First-principles data

When a surface Cl atom (bonded to Ge; level with the surface's top heavy atom; one of 8 alike) of germanium (100) surface in the 2×1 reconstruction with one chlorine atom bonded to each dimer atom is calculated with r2SCAN+rVV10, the bond distance R(Cl–Ge) is 2.15 Å.